First-principles data

HSE run on Sc4Zr2ZnGaC2 in I4/mmm (remark: doubtful: the cell and its end members may not have kept one structure) finished: ΔH_mix relative to Sc₂ZrGaC (P4/mmm) and Sc₂ZrZnC (P4/mmm) = -14.36 meV atom⁻¹